{"formula": "hexagonal Laves phase zirconium dialuminide", "case": "neutral interstitial C, supercell of 36 atoms, under aluminum-rich conditions", "xc": "WC", "remark": "doubtful: it includes the strain energy of another functional's geometry", "energy of formation [eV]": 1.66}
{"formula": "ordered MgAl0.5In0.5", "sg": "P2/m, no. 10", "case": "neutral Al antisite on the Mg site (next to 4 Al, 2 In and 6 Mg), 32-atom host supercell, chemical potentials taken from the elemental phases", "xc": "PET-OMat-S (machine-learned potential)", "energy of formation [eV]": 0.23}
{"formula": "MoSSe", "sg": "P-6m2, no. 187", "case": "neutral Mo vacancy (next to 6 Se), 24-atom host supercell, chemical potentials taken from the elemental phases", "xc": "r2SCAN+rVV10", "remark": "doubtful: it includes the strain energy of another functional's geometry", "energy of formation [eV]": 5.37}
{"formula": "Ti2CSn MAX phase", "case": "neutral interstitial H, 32-atom host supercell, chemical potentials taken from the elemental phases", "xc": "AM05", "remark": "doubtful: it includes the strain energy of another functional's geometry", "energy of formation [eV]": 0.56}
{"formula": "ZrMoN2", "sg": "P-6m2", "case": "neutral Mo vacancy, 32-atom cell, from the pure elements", "xc": "r2SCAN meta-GGA", "energy of formation [eV]": -0.29}
{"formula": "InGa3AlAs5", "sg": "Cm", "case": "neutral Al-on-Ga antisite (site 2 of 3), 30-atom cell, from the pure elements", "xc": "PET-OMat-S (machine-learned potential)", "energy of formation [eV]": -0.29}
{"formula": "SnSrS3", "sg": "Pnma, no. 62", "case": "neutral Sn vacancy, 40-atom host supercell, chemical potentials taken from the elemental phases", "xc": "GGA-PBEsol", "energy of formation [eV]": 3.52}
{"formula": "Na6O2BrCl", "sg": "Fm-3m, no. 225", "case": "neutral Br antisite on the Cl site, 40-atom host supercell, chemical potentials taken from the elemental phases", "xc": "SCAN", "remark": "doubtful: the cell isn't fully relaxed", "energy of formation [eV]": 0.21}
{"formula": "MoW3S5Se3", "sg": "Cm, no. 8", "case": "neutral S vacancy (site 5 of 5), 24-atom host supercell, chemical potentials taken from the elemental phases", "xc": "DFT-LDA", "remark": "doubtful: it includes the strain energy of another functional's geometry", "energy of formation [eV]": 3.60}
{"formula": "Mg4BaSi3", "sg": "P4/mmm, no. 123", "case": "neutral interstitial H, 32-atom host supercell, chemical potentials taken from the elemental phases", "xc": "GGA-PBEsol", "energy of formation [eV]": 0.54}
{"formula": "R8 Si", "sg": "R-3", "case": "neutral Si interstitial, 32-atom cell, from the pure elements", "xc": "CHGNet 0.3.0 (machine-learned potential)", "energy of formation [eV]": 0.71}
{"formula": "Sn2InCuO6", "sg": "R3, no. 146", "case": "neutral Cu vacancy, 40-atom host supercell, chemical potentials taken from the elemental phases", "xc": "GGA-PBE", "energy of formation [eV]": 0.14}
{"formula": "Al4P2AsSb", "sg": "P1, no. 1", "case": "neutral native Al interstitial, 32-atom host supercell, chemical potentials taken from the elemental phases", "xc": "GGA-PBE", "energy of formation [eV]": 2.75}
{"formula": "NaCl-type lanthanum monoantimonide", "case": "neutral Sb vacancy, supercell of 32 atoms, under lanthanum-rich conditions", "xc": "DFT-LDA", "energy of formation [eV]": 0.62}
{"formula": "ordered InP0.25As0.75", "sg": "R3m, no. 160", "case": "neutral In vacancy (site 4 of 4), 32-atom host supercell, chemical potentials taken from the elemental phases", "xc": "BLYP", "remark": "doubtful: it includes the strain energy of another functional's geometry", "energy of formation [eV]": 2.32}
{"formula": "ordered Sc0.5Al0.5N", "sg": "P4/mmm, no. 123", "case": "neutral native N interstitial, 32-atom host supercell, chemical potentials taken from the elemental phases", "xc": "GGA-PBEsol", "energy of formation [eV]": 1.54}